First-principles data

With DFT (LDA), we obtain for MgSb2 in Immm (remark: doubtful: it includes the strain energy of another functional's geometry) an energy of formation of -0.14 eV/atom.
Calculations on Zn₄ZrY in F4̄3m with AM05 yield an energy of formation of -0.29 eV/atom.